Formula	Space group	Case	Method	Remark	Result
potassium dititanate (K2Ti2O5)	C2/m	-	r²SCAN+rVV10	-	bulk modulus B_0 71 GPa
Pt9Ag17Hg	R3m	-	r2SCAN	-	density 14.18 g cm⁻³; E_compound − E_competing phases 11 meV per atom; cohesive energy of the solid 3.77 eV per atom; density of states at the Fermi energy 0.37 per eV per atom
AcFeN2	P3_121	-	r²SCAN+rVV10	-	density 8.24 g cm⁻³; E_compound − E_competing phases -109 meV per atom; cohesive energy of the solid 5.58 eV per atom
Na32Mn7TaO32	P1	-	r²SCAN+U	-	ΔH_f -1.80 eV per atom
Pt5In2	Cccm	(130) face	r2SCAN	-	work function φ 4.97 eV
ordered Mg0.25Zn0.75Te	P-43m	(110) face	r²SCAN+rVV10	-	E_surf 0.44 J m-2
Mn2Ru3Al6	I4/mmm	(001) face	r2SCAN	-	E_surf 1.36 J m-2
antiperovskite Ni3ZnC	-	-	r2SCAN	-	bulk modulus B_0 214 GPa
Nb10C7	C2/m	(131) surface	LDA	-	work function φ 3.83 eV
Cs2PbO2	P-1	-	HSE06	-	ΔH_f -1.18 eV per atom
Eu3HgO	Pm-3m	-	r2SCAN	-	density 8.91 g cm⁻³; E_compound − E_competing phases 18 meV per atom; cohesive energy of the solid 3.42 eV per atom; density of states at the Fermi energy 1.24 per eV per atom
TiTaSi	Fddd	(011) face	r2SCAN	-	E_surf 2.36 J m-2
Cs2Ag3Bi2	R-3m	-	r2SCAN	-	density 5.16 g cm⁻³; E_compound − E_competing phases 225 meV per atom; density of states at the Fermi energy 1.03 per eV per atom
TlSmTe2	R-3m	-	HSE06	4f levels left out	calculated minimum vertical gap between the valence and conduction bands 1.82 eV; calculated E_g (with SOC) 0.80 eV
La32N31Se	Pm-3m	(100) face	r2SCAN	-	E_surf 0.57 J m-2
Ba2SrMoO6	P2_1/c	-	HSE06	-	calculated minimum vertical gap between the valence and conduction bands 3.69 eV; calculated E_g (with SOC) 3.61 eV
Ba2LaTaO6	C2/m	v_O^{0} center	r2SCAN	-	vacancy-induced change in total magnetic moment 0.00 μ_B
Ti3GeO8	Immm	-	derived from a search for surface states (r²SCAN)	may differ on a face or cut of like energy	bulk bandgap retention at the surface with a semilocal functional 92 %
LiCd2InSe4	Pmn2_1	(110) face	r2SCAN	-	ionization energy 6.12 eV
Cs2K2TeO5	P42/mnm	interstitial C	r2SCAN	with the framework broken	binding energy E_b of one inserted C atom -0.78 eV
ZrRuAs	P-62m	-	r²SCAN+rVV10	-	total magnetic moment per atom 0.00 μB per atom
Ag2MgGeTe4	I-42m	-	r2SCAN	-	shear modulus of elasticity 14 GPa; Young's modulus E 37 GPa
Sr2IrO3	Immm	(001) face	r2SCAN	-	E_surf 0.76 J m-2
ordered In1.5Ga0.5O3	Ia-3	Cu_i center	r²SCAN, against HSE06's band edges	-	distance of the deepest charge transition level from the closer band edge 1.26 eV